PBE+U predicts that Ba2YMn3O7 in Pmmm has an a-axis length of 3.923 angstrom, a length of lattice vector b of 4.083 angstrom and a length of lattice vector c of 11.85 angstrom.

LDA predicts that Pb2AlTaO6 in P4/mmm has an a-axis length of 3.919 angstrom, a length of lattice vector c of 7.750 angstrom, a calculated density of 10.02 g cm⁻³ and a mean distance to the closest neighbouring atom of 2.065 angstrom.